Simulation summary

## CH$_{7}$P$_{7}$S$_{4}$ (Pc, #7)
r2SCAN+D3(BJ) results
average volume per atom: 17.8 Å^3/atom

## Ba$_{4}$SiBr$_{4}$ (C2/m, #12)
PET-MAD-S 1.6 (machine-learned potential) results
formation energy from the elements: -1.96 eV atom⁻¹

## ordered Hf$_{0.5}$Zr$_{0.5}$O$_{2}$ (I4$_{1}$/amd, #141)
r²SCAN results
cell parameter a: 5.063 angstrom
lattice parameter c: 10.12 angstrom
ρ: 8.541 g/cm3
average distance from each atom to its closest neighbor: 2.187 angstrom
minimum Zr–neighbor distance d$_{min}$: 2.200 angstrom

## cesium uranate (I4/mmm, #139), +2.25% biaxial strain in the (001) plane, other dimensions held
optB88-vdW results
ΔE vs. the undeformed cell: 9.855 meV atom⁻¹
average in-plane stress (σ$_{xx}$ + σ$_{yy}$)/2 (tensile > 0): 3.416 GPa

## CrFe3 (Pm-3n)
MS-B86bl results
remark: doubtful
net magnetic moment μ: 1.37 μ_B/atom

## Rb$_{2}$LaBiS$_{4}$ (P2/m, #10)
SevenNet-l3i5 (machine-learned potential) results
remark: without LO-TO splitting
highest optical phonon frequency at Γ: 242 cm-1

## KScTe2 (R-3m), on the lattice of RbScTe2
GGA-PBEsol results
isotropic shear modulus μ (Hill approximation): 17.06 GPa
aggregate Young's modulus Y (VRH): 41.99 GPa
C$_{11}$: 54.54 GPa
C$_{12}$: 13.92 GPa
C$_{13}$: 12.59 GPa

## Ti$_{4}$NbCo$_{5}$ (P4/mmm, #123), at 4 GPa
r²SCAN results
remark: doubtful
net magnetic moment μ: 0.45 μ_B/atom

## Ni5Si (P-62m), +2.25% uniaxial strain along [11-20], other dimensions held
r²SCAN results
average distance from each atom to its closest neighbor: 2.442 angstrom
min. Si–1NN distance: 2.444 angstrom
first-shell Si bond distance (max.): 2.497 angstrom

## BaSrPt$_{2}$O$_{6}$ (P3m1, #156)
r²SCAN results
average volume per atom: 15.2 Å^3/atom

## coesite (silica), -2.4% uniaxial strain along [001]
GGA-PBEsol results
directionally averaged hole effective mass (harmonic mean): 3.365 m_0
ΔE vs. the undeformed cell: 2.679 meV atom⁻¹
uniaxial stress (tension positive): -2.779 GPa

## MnSnSe$_{4}$ (P2/m, #10), spins parallel
rVV10 results
density of states within about 0.4 eV of the Fermi energy: 0.393 states/eV per atom
degree of spin polarisation around E$_{F}$: -5.81 %
largest local spin magnetic moment μ$_{spin}$: 2.891 μ_B